First-principles data

r2SCAN+rVV10 run on freestanding HfO2 membrane with (010) faces and 6 cation layers, derived from the polar oIII polymorph (Pca2_1), polar axis c, 2×1 cell, bare, doped with 2 Al for Hf and 1 O vacancy per 53 Å² cell, dopants in the second cation layer at the face with the higher vacuum level before doping (remark: not checked against measurements) finished: mean Al ECoN = 4.5, mean Al–ligand bond length = 1.833 Å, average Bader charge of Al = 2.49 e, distance between the two closest Al atoms = 3.22 Å, distance from the O vacancy to the nearest Al atom = 2.14 Å, average change in the vectors between bonded atoms far from any dopant = 0.02 Å